DFT results

bare Mo(110) versus amorphous SiO2 with 4.1 OH per nm², initial uptake of MoOF4 after the inhibitor (dimethylamino)trimethylsilane (100 Pa; a full layer wherever it stays), precursor at 10 Pa by transition-state theory on rev-vdW-DF2//r²SCAN+rVV10 (no better than guessing on published processes) (remark: this method missed its lab check on sticking probabilities; first steps on ideal surfaces, not a film's selectivity; one patch of a glass that a learned potential made; the slab has a lower form; this approach missed its lab check on selectivity; uptake on Mo(110) may be too high) => log10 of the uptake selectivity for Mo(110) over SiO<sub>2</sub> (ratio of rates) at 250 °C 13.9
α-quartz silica (P3<sub>2</sub>21, #154), Fe<sub>Si</sub> defect, charge -2, spin 2, about C2 symmetry, nucleus: Si with 4 O at 1.55 to 1.65 Å, 3.14 Å from the atom with the most spin, mean of 2 alike by DD-PBE0 on HSE06 geometries => N↑ − N↓ in the atom's Voronoi cell 0.006 electrons
P-doped amorphous SiO2 (PSG) with eight Si atoms for every P atom (simulation cell Si<sub>32</sub>P<sub>4</sub>O<sub>74</sub>), one He atom, diffusion bottleneck of a single cell, in an Si5P1O6 ring, centered 2.12 Å from the closest atom of the guest-free glass, closest contact d(He–O) = 2.33 Å by r²SCAN on r²SCAN+rVV10 geometries (remark: not checked against measurements; the glass is a bond-switching model) => permeation barrier (highest point on the lowest-barrier path through the glass, relative to the free gas) 0.35 eV, migration barrier from the lowest-energy site to the highest saddle point on the most favorable path through the glass 0.34 eV
reaction Mo((CH3)3CN)2(N(CH3)2)2* → Mo((CH3)3CN)(N(CH3)2)2* + (CH3)3CN* on Mo(110) precovered with 9.1 H per nm², simulation cell of 1.75 nm² in the surface plane by optB88-vdW//rev-vdW-DF2 (remark: the same calculation in rev-vdW-DF2 missed its lab check on clean surfaces' barriers) => forward barrier E<sub>a</sub>,fwd, referenced to the adsorbed reactant 0.58 eV, apparent activation energy relative to the gas-phase reactant -3.63 eV, E<sub>TS</sub>(covered) − E<sub>TS</sub>(clean), both relative to the gas phase 0.61 eV
amorphous InGaZnO_x (In/Ga/Zn molar ratio 1/4/1), O atom (bonded to 2 Ga and 1 Zn; 2.88 Å from the defect) at an O vacancy holding one H (charge -1; as H on metal; the missing O was bonded to 3 Ga; nearest metals Ga at 1.8 Å, Ga at 2.0 Å, Ga at 2.3 Å, In at 2.8 Å and Ga at 2.9 Å) by DFT (r2SCAN) (remark: such values missed their lab check; a learned potential made the glass; metals trap two of the electrons, and in HSE06 such forms are almost never as stable as charge +1; includes a lasting rearrangement of the glass) => ¹⁷O quadrupole coupling constant (C_Q) 5.42 MHz, quadrupolar asymmetry 0.77
pseudomorphic Ta on Pt(100) by r²SCAN+rVV10 (remark: this method missed its lab check on wetting) => incremental formation energy per atom of layer 1 vs. unstrained bulk metal (negative values indicate wetting) -0.30 eV, Δγ for the first monolayer, bulk-metal reference -0.61 J m⁻², binding energy per atom of the first monolayer relative to free atoms (positive = bound) 8.60 eV, energy per atom for the first ML to go subsurface, under the outermost substrate layer -1.86 eV
HI adsorbed on amorphous Al2O3 with 7.2 OH per nm², coverage 0.90 per nm², intact by r²SCAN+rVV10 (remark: one small patch, and a learned potential made the glass; the surface is metastable, as it has a lower form; at best metastable, as a reacted form is lower in r2SCAN+rVV10) => q<sub>ads</sub> (Bader, net) -0.02 e, vacuum level shift upon adsorption 0.31 eV
gas-phase reaction Zr(SiH3)Cl3 → Zr(SiH3)Cl2 + Cl by r²SCAN-D4//PBE0-D3(BJ) (remark: not checked against measurements) => bond-breaking enthalpy at 298 K 504.0 kJ mol⁻¹
AlMo<sub>3</sub> (Pm-3n, #223), Si<sub>Mo</sub> defect by DFT (r2SCAN) => defect relaxation volume (216-site supercell) -1.5 Å3, nearest defect atom–Mo distance 2.46 angstrom, QTAIM charge of the Si defect atom -0.66 e
Cl-covered Ge(001)-2×1, reaction SiH4(g) + Cl* → H* + SiH3Cl(g) (exchange with a surface group; the two bonds swap partners) at a surface Sn atom next to Ge, 2.56 nm² cell by transition-state theory on ωB97M-V//r²SCAN+rVV10 with a CCSD(T) cluster correction (remark: not checked against measurements) => log10 of the rate in s⁻¹ per unoccupied site for gas-phase reactant at 1 Torr crossing the barrier at 300 °C -8.9, log10 of the rate in s⁻¹ per unoccupied site for gas-phase reactant at 1 Torr crossing the barrier at 400 °C -7.2, log10 of the rate in s⁻¹ per unoccupied site for gas-phase reactant at 1 Torr crossing the barrier at 500 °C -5.9, log10 of the surface reaction rate constant in s⁻¹, starting from the adsorbed state, at 300 °C -1.0
wurtzite AlN with Lu on 33.3% of the cation sites, (0001) film at +1% biaxial strain, one quasi-random Al32Lu16N48 cell, single domain by DFT (LDA) (remark: not checked against measurements) => elastic constant C<sub>11</sub> 276 GPa, elastic constant C<sub>12</sub> 139 GPa, elastic constant C<sub>13</sub> 131 GPa, elastic constant C<sub>33</sub> 199 GPa, elastic constant C<sub>44</sub> 95 GPa
2H-molybdenum disulphide (P6<sub>3</sub>/mmc, #194), Cl<sub>S</sub> defect, 2H polytype, at the measured lattice, charge +1, atom: S with 3 Mo at 2.40 Å, 3.1 Å from the defect by HSE06 ΔSCF on r²SCAN geometries (remark: such values missed their lab check, which had only other elements) => S 2p core-level binding energy shift from the defect-free crystal 0.48 eV
3C-silicon carbide, Cl<sub>C</sub> defect, global-minimum configuration found for each charge state by hybrid DFT (HSE06) (remark: not checked against measurements) => defect level E(+3/+2) − E<sub>v</sub>, hydrostatic strain with ΔV/V₀ = -1.5% 1.496 eV, defect level E(+3/+2) − E<sub>v</sub>, hydrostatic strain with ΔV/V₀ = +1.5% 1.491 eV, CTL (+3/+2) referenced to the valence band edge, -2% in-plane biaxial strain on (001) 1.402 eV, CTL (+3/+2) referenced to the valence band edge, +2% in-plane biaxial strain on (001) 1.327 eV, defect level E(+3/+2) − E<sub>v</sub>, uniaxially stressed along [110] to -1% strain 1.423 eV, defect level E(+3/+2) − E<sub>v</sub>, uniaxially stressed along [110] to +1% strain 1.449 eV
diamond cubic silicon (Fd-3m, #227), Pt<sub>Si</sub>–Sn<sub>Si</sub>, N↑ − N↓ equivalent to 0 μB at q = 0 and 1 μB at q = -1 by DFT (r2SCAN) (remark: the spin is unsure; such values missed their lab check) => emission FWHM at 0 K for hole capture in charge state -1 0.09 eV
the gas-phase ion-pair formation e⁻ + ZnMe(SMe) → Zn(SMe)⁺ + CH3⁻ + e⁻ by PBE0-D3(BJ)//ωB97X-D3(BJ) (remark: not checked against measurements) => thermodynamic energy threshold E<sub>thr</sub> at 0 K 10.86 eV
AlN(0001), with three F for every four top Al atoms, surface Al atom (bonded to F and 3 N; 1.7 Å below the adsorbate-free surface's top heavy atom) beside reacted AlMe2Cl (split into C2H6Al (on Al and F) and Cl (on Al)), coverage 1.00 per nm² by HSE06 ΔSCF on r²SCAN+rVV10 geometries (remark: its lab check passed, but had no case like this; the slab has an unscreened polarization field; the slab's own field lowers the top's lines by roughly 0.55 eV against the substrate's; other products may be lower) => Al 2p3/2 relative binding energy (substrate line set to zero) -0.32 eV
bulk SnO<sub>2</sub> (P42/mnm) in which Ti substitutes for 6.25 mol% of the Sn (dopant density 1.7×10²¹ cm⁻³), periodic neutral impurities, r2SCAN lattice of the undoped host, spin-orbit coupling neglected by LAK on r²SCAN geometries (remark: not checked against measurements) => zone-folding-corrected conduction-band group velocity relative to the undoped band's, at the Fermi level that one electron per dopant would give 0.97, unfolded conduction-band spectral weight at the Fermi level expected for one electron per dopant 90 %, fraction of conduction-band weight on titanium at the level one electron per dopant would fill to 3.7 %, projected weight of the undoped conduction band on the atom to be replaced, at the level one electron per dopant would reach 3.4 %
W (110), bare, reaction C5H13O2Si* + H2 → C5H14O2Si + H* at a full inhibitor layer of trimethoxy(propyl)silane (bound by Si(nPr)(OMe)3 → SiC5H13O2* + CH2O* + ½ H2; 2.0 per nm²), lateral cell area: 1.48 nm² by RPBE//r²SCAN+rVV10 (remark: r2SCAN+rVV10 missed its lab check on layers' densities and losses; the reference surface relaxed to a lower form) => energy change of reaction from isolated reactants to adsorbed products 0.33 eV, ΔE, separated reactants → separated products -0.95 eV, energy required to desorb the gaseous product -1.28 eV
step with initial state cyclo[C(CH(CH<sub>3</sub>)<sub>2</sub>)CHCHC(CH<sub>3</sub>)(O)CHCH]* and final state cyclo[C(C(CH<sub>3</sub>)<sub>2</sub>)CHCHC(CH<sub>3</sub>)(O)CHCH]* + H* on Ru (10-11) by rev-vdW-DF2 (remark: not checked against measurements) => ΔE<sub>r</sub> (each adsorbed species calculated separately) -0.45 eV
SiCl<sub>2</sub>N(CH<sub>3</sub>)<sub>2</sub>(a) → SiClN(CH<sub>3</sub>)<sub>2</sub>(a) + Cl(a) on the Si-terminated (111) face of TiSi<sub>2</sub>, Strukturbericht C54 by optB88-vdW//rev-vdW-DF2 (remark: the same calculation in rev-vdW-DF2 missed its lab check) => forward barrier E<sub>a</sub>,fwd, referenced to the adsorbed reactant 0.62 eV
gaseous CH3B(CH3)SiH2CH3 by ωB97X-D3(BJ) => magnitude of the dipole moment 1.14 D
gaseous HfPh(OMe)3, name: trimethoxo(phenyl)hafnium by ωB97M-V without VV10//ωB97X-D3(BJ) => permanent electric dipole moment 2.08 D
amorphous InGaZnO<sub>4</sub> with a low mass density of 4.75 g cm⁻³, O atom (bonded to 2 In and 1 Zn; 3.00 Å from the defect) at interstitial H (charge -1; as H on metal; nearest metals Zn at 1.7 Å, In at 1.8 Å, Zn at 2.9 Å, In at 3.2 Å and Ga at 3.3 Å) by LAK on r²SCAN geometries (remark: such values missed their lab check; a learned potential made the glass; usually not the lowest form at this charge) => ¹⁷O quadrupole coupling constant (C_Q) -3.53 MHz
bare (111)-oriented copper surface, surface Cu atom (bonded to H and 9 Cu, and to Si of the adsorbate; 0.1 Å above the adsorbate-free surface's top heavy atom) beside intact adsorbed SiH3, surface concentration Γ = 1.14 nm⁻² by r²SCAN+rVV10 => bond distance R(Cu–H) 1.77 angstrom, lower end of the Cu–Cu bond-length range 2.51 angstrom, Cu-Cu bond length (max) 2.60 angstrom, distance from surface Cu to the bonded Si atom of the adsorbate 2.39 angstrom
4H-SiC/SiO<sub>2</sub> heterostructure formed on the polar faces (model no. 3), C atom (bonded to 4 Si at 1.80 to 1.88 Å; 2.6 Å from the defect's centre; 1.5 Å into the 4H-SiC from the interface at the Si face (0001) of 4H-SiC) at a C dangling bond (backed by three Si, a C adatom on the hollow site) (charge -1; 0.4 Å into the amorphous SiO2 from the interface at the Si face (0001) of 4H-SiC) in a stack by hybrid DFT (HSE06) (remark: one small model of the interface) => ground-state intrinsic atomic orbital (IAO) charge on the carbon atom -1.14 e
the gas-phase dissociative electron attachment e⁻ + SiCl2(NEt2) → SiCl(NEt2) + Cl⁻ by r²SCAN-D4//ωB97X-D3(BJ) (remark: not checked against measurements) => thermodynamic energy threshold E<sub>thr</sub> at 0 K -0.60 eV
fluorinated anatase TiO2(101), with 5.2 terminal F and 5.2 bridging F per nm², etch step *TiF2 + HCl(g) → *TiF2-Cl + H (on 1 F) (HCl splitting its H-Cl bond), periodic slab with a lateral area of 1.16 nm² by r²SCAN+rVV10 (remark: charges from the smooth valence density) => Bader charge on the reacting O in the TS -1.16 e, Bader charge on the reacting Ti in the TS 2.37 e, Bader charge on the reacting Cl in the TS -0.48 e, Bader charge on the reacting H in the TS 0.54 e
baddeleyite-type hafnia, Sn<sub>Hf</sub>–F<sub>i</sub>, charge -1, atom: F with 3 Hf at 2.13 to 2.66 Å and 7 O at 2.26 to 2.71 Å, part of the defect by HSE06 ΔSCF on r²SCAN geometries (remark: such values missed their lab check, which had only other elements) => F 1s core-level binding energy shift relative to substitutional F on the O site in charge state +1 -2.41 eV
gas-phase dissociative electron attachment e⁻ + Et2S → CH3CH2SCH2 + CH3⁻, parent molecule: diethyl sulfide by CCSD(T)//ωB97X-D3(BJ) (remark: not checked against measurements) => thermodynamic energy threshold E<sub>thr</sub> at 0 K 3.39 eV
Ca,O-codoped wurtzite AlN with 2.08% of the cation sites occupied by Ca and 2.08% of the anion sites by O, no applied stress, one SQS realization with cell contents Al<sub>47</sub>CaN<sub>47</sub>O, uniformly poled (one domain) by hybrid DFT (HSE06) (remark: not checked against measurements) => 33 component of the piezoelectric stress tensor e 1.57 C/m2, 31 component of the piezoelectric stress tensor e -0.61 C/m2, 15 component of the piezoelectric stress tensor e -0.33 C/m2, effective thin-film piezoelectric coefficient e<sub>31</sub>,f -1.09 C/m2
elementary step SiH<sub>3</sub>* → SiH<sub>2</sub>* + H* on the Si-terminated (011) surface of IrSi (axes b < a < c) by harmonic transition-state theory on RPBE//rev-vdW-DF2 (remark: the saddle is mainly another motion than the bond's breaking; further bonds break past the saddle) => base-10 logarithm of the forward reaction rate constant in s⁻¹ at 200 °C 8.7, base-10 logarithm of the forward reaction rate constant in s⁻¹ at 300 °C 9.5, base-10 logarithm of the forward reaction rate constant in s⁻¹ at 400 °C 10.0, log10 of the site-normalized backward rate constant in s⁻¹ at unit coverages, 300 °C 7.5
beta-silicon nitride, P<sub>Si</sub> defect, charge -2, spin 1/2, about C1 symmetry, nucleus: Si with 4 N at 1.72 to 1.75 Å, 2.59 Å from the atom with the most spin by DD-PBE0 on HSE06 geometries (remark: this charge is never the stable one) => N↑ − N↓ in the atom's Voronoi cell 0.042 electrons